Simulation summary

Calculations on ScInO3 (R3c) with MACE-MPA-0 (machine-learned potential) yield an isotropic shear modulus μ (Hill approximation) of 71.39 GPa, an aggregate Young's modulus Y (VRH) of 186.7 GPa, a highest Gamma-point phonon wavenumber of the calculated cell of 605.9 cm-1, a mixing energy relative to In₂O₃ and Sc₂O₃ in the R3̄c structure of 16.13 meV/atom, a Poisson's ratio νH in the Hill approximation of 0.308 and an isotropic aggregate VP of 6.857 km/s.